Simulation summary

Crystal	Space group	Method	Remark	Result
IrRh$_6$Mg	Fm$\bar{3}$m, No. 225	DFT-r2SCAN	-	unscreened free-carrier plasma energy ħω_p 7.47 eV; lowest volume plasmon energy E$_p$ 22.06 eV; LSPR quality factor −ε′/ε″ (λ = 633 nm) 1.3; solar absorptance of an opaque sample 18 %; visible light transmittance of a 10 nm film 14 %; mean imaginary part of the interband dielectric function from 800 to 2500 nm 77
BiO2	Pmc21	r2SCAN shifted to the HSE06 gap	-	n$_∞$ 2.31; ε$_∞$ 5.32; real refractive index (589 nm) 2.84; long-wavelength Δn 0.096; 589 nm birefringence 0.409; photon energy at which the direct absorption coefficient reaches 1 μm⁻¹ 2.08 eV
AmLiSe$_2$	R$\bar{3}$m, No. 166	DFT-r2SCAN	-	lightness (L*) 55; colour parameter a* -4; CIELAB b* (+ yellow, − blue) 8; CIELAB chroma 8
Cu$_2$NiLa	P$\bar{1}$, No. 2	DFT-r2SCAN	-	mean atoms-in-molecules (AIM) charge on La 1.34 e; mean atoms-in-molecules (AIM) charge on Ni -0.55 e; mean atoms-in-molecules (AIM) charge on Cu -0.39 e
full-Heusler MnFe$_2$Si	-	DFT-r2SCAN	-	mean atoms-in-molecules (AIM) charge on Fe -0.27 e; mean atoms-in-molecules (AIM) charge on Mn 0.54 e; mean atoms-in-molecules (AIM) charge on Si -0.01 e
AcAgCsBr$_5$	C2/c, No. 15	r2SCAN+rVV10	-	electric field gradient V$_{zz}$ at Ac -10.3 ×10²¹ V/m²; η$_Q$(Ac) 0.94
Co3Ir5	C2/c	DFT-r2SCAN	-	rigidity modulus 137 GPa; modulus of elasticity in tension 356 GPa; Poisson's ratio σ 0.30; density 18 g/cm³; inverse volume compressibility 295 GPa; universal anisotropy index A^U 0.09
BiSnLa$_6$	P4/mmm, No. 123	DFT-r2SCAN	metallic, and in good metals electrons carry most of the heat	Pugh's ratio B/G 1.90; longitudinal wave speed c$_L$ 3.20 km s⁻¹; transverse sound velocity 1.78 km s⁻¹; average acoustic velocity 1.98 km s⁻¹; Debye temp. 185 K; κ$_L$,min 0.37 W/m·K